DFT results

Within WC, PbSeS (#31) (remark: doubtful: the cell and its end members may not have kept one structure) is found to have an E_mix (ref. PbSe2 and PbS2, both Pnnm) of 11.29 meV atom⁻¹.